Simulation summary

Crystal & Symmetry & Functional & Remark & Result \\
\hline
Ni$_5$Pt$_4$Co$_2$Fe$_2$ & Cm, no. 8 & PET-OMat-S (machine-learned potential) & - & volume 12.7 Å³/atom \\
Cu$_2$Au$_3$ & R$\bar{3}$m, no. 166 & RPA@PBEsol & doubtful: it includes the strain energy of another functional's geometry & formation energy 0.05 eV/atom \\
rock-salt YN & Fm-3m & LDA & without LO-TO splitting & highest zone-center phonon frequency 197 cm-1 \\
BiLa$_6$Se$_8$ & Fm$\bar{3}$m, no. 225 & HSE06 & - & calculated band gap 0.00 eV \\